First-principles data

[LDA (VWN)] Ca2 Cu1 O3 (Immm), -3% uniaxial deformation along [100]: average DOS within approximately ±0.2 eV of the Fermi level = 0.119 states/eV per atom
[LDA] Al1 B1 Hf1 Ti2 (P4/mmm): average DOS within approximately ±0.2 eV of the Fermi level = 0.579 states/eV per atom